According to r²SCAN ΔSCF on r²SCAN+rVV10 geometries, a surface Hf atom (bonded to 5 O and 2 F, and to F of the adsorbate; 1.4 Å below the adsorbate-free surface's top heavy atom) beside intact adsorbed BF3 on fluorinated monoclinic HfO2(001) surface with 7.6 bridging F atoms per nm² (θ = 0.95 nm⁻²) (remark: its lab check passed, but had no case like this; one of several forms of this termination; the surface is metastable, as it has a lower form; less sure for a transition metal in a compound) has a ΔEB(Hf 4f7/2) relative to the substrate line of 0.74 eV, a Hf 4f7/2 initial-state shift vs. the substrate line of 0.47 eV and a screening component of the substrate-referenced hafnium 4f7/2 binding-energy shift of 0.27 eV.